DFT results

PET-OMat-S (machine-learned potential) gives Ru4CaSr3P4 [I4mm, No. 107] an elastic-constant Debye temperature T_D of 287.9 K.
HISS+SOC predicts that In5P4Sb [Imm2, No. 44] (-3.6% biaxial strain in (100), no Poisson relaxation) has a computed minimum vertical band gap of 1.551 eV, a strain energy per atom of 39.06 meV per atom and a mean in-plane normal stress in the tension-positive convention of -6.972 GPa.
PET-OMat-S (machine-learned potential) predicts that ZnRhIrTa [I-4m2, No. 119] has a ΔE_f of -0.58 eV atom⁻¹.
GGA-PBEsol predicts that InSc4YN6 [P3m1, No. 156] has an elastic-constant Debye temperature T_D of 711.1 K.
PET-OMat-S (machine-learned potential) gives Au4PtBa [Cmmm, No. 65] a volume per atom of 22.1 Å3/atom.
r²SCAN predicts that Y4As3Sb [Cmmm, No. 65] has a lattice parameter along the a axis of 8.392 Å, a b of 11.85 Å, a unit cell dimension c of 4.180 Å, a ρ_calc of 5.610 g cm⁻³ and an average nearest-neighbor distance of 2.930 Å.
optPBE-vdW gives tin dioxide (SnO2) [Pbca, No. 61] (+1.5% biaxial strain in (001), no Poisson relaxation) a computed minimum vertical band gap of 0.302 eV. As measured, SnO2 (P42/mnm) has a band gap of 3.5 eV (n-type electrode).
PET-OMat-S (machine-learned potential) gives AlAg2BS4 [I-4, No. 82] an incompressibility of 75 GPa.
GGA-PBEsol predicts that Al2NP [Pmc2_1, No. 26] has a polycrystalline longitudinal elastic wave velocity v_l of 8.737 km s⁻¹, a polycrystalline shear wave velocity of 4.782 km s⁻¹ and an elastic-constant Debye temperature T_D of 647.7 K.
r2SCAN+D4 gives Be2NaRbP2 [P4mm, No. 99] an electron effective mass m* of 0.31 m0.
PET-MAD-S 1.6 (machine-learned potential) gives La2Sc2Si2N [I4/mmm] a lowest Γ-point phonon frequency excluding acoustic modes (imaginary reported as negative) of 89.22 1/cm.
GW (G₀W₀@r2SCAN) predicts that PtO2F2 [P-1, No. 2] has a computed minimum vertical band gap of 2.949 eV.
r²SCAN gives Cu2Nb [P6/mmm, No. 191] a resistivity–mean free path product in the basal plane of 32.15 10⁻¹⁶ Ω m² and a ρ × λ parallel to the c axis of 8.026 10⁻¹⁶ Ω m².
HSE06 predicts that Ru3Nb [Pmm2, No. 25] (remark: doubtful: it includes the strain energy of another functional's geometry) has an energy relative to the P63/mmc phase of 78.54 meV per atom.
HSE06 predicts that ZnAuRuZr [Pmmm, No. 47] has a computed E_gap of 0.00 eV.
LDA predicts that Ti2Zr2CN [Cmmm, No. 65] has a density of electronic states g(E) within roughly 0.4 eV on either side of the Fermi level of 0.617 states/eV per atom.